- RaAlO6I (space group P312), O_i (q = 0) defect, 27-atom cell, from the pure elements: PBEsol (remark: doubtful: the cell's symmetry or starting geometry may have kept it from a lower structure) formation enthalpy 2.94 eV
- Hf3Al2 (space group P42/mnm), (100) face, 3.7 Å film: r²SCAN+SOC DOS within ~0.2 eV of E_F 1.154 states/eV per atom
- Co2Cu5 (space group R-3m), (11-20) surface, 5.0 Å film: PBEsol theoretical energy band gap 0.00 eV
- CuP2O4H4 (space group P21/c), neutral H interstitial, 44-atom cell: r²SCAN+D3(BJ) net spin magnetic moment per cell 3 μ_B, largest atomic spin magnetic moment 0.706 μ_B